DFT results

orthorhombic RuCo₂IrRh₂Al₆ (Pmm2), Pmm2 ordered phase, 33% dissimilar pairs
functional: GGA-PBEsol
volume: 12.6 Å³/atom

tetragonal Fe₃MnNi₁₂ (P4/mmm)
functional: GGA-PBEsol
elastic constant C13: 176.9 GPa
elastic constant C33: 313.6 GPa
elastic constant C44: 153.9 GPa
largest spin moment on one atom: 3.214 μB
Poisson's ratio (Hill average): 0.286
longitudinal speed of sound in a polycrystal: 6.391 km/s